First-principles data

- Zr(SeO₄)₂ (Pnma): r2SCAN nearest-neighbour bond length d(Se–O) 1.59 Å, nearest-neighbour bond length d(Zr–O) 2.06 Å
- TiAg₄Zn₅ (P4/mmm): r2SCAN plasma energy ħω_p 6.28 eV, root-mean-square Fermi velocity 8.77 ×10⁵ m/s, bulk resistivity × electron mean free path 11.6 ×10⁻¹⁶ Ω m², lowest Drude plasma frequency 5.80 eV, maximum plasma frequency 6.51 eV, resistivity–mean free path product along the best axis 10.8 ×10⁻¹⁶ Ω m²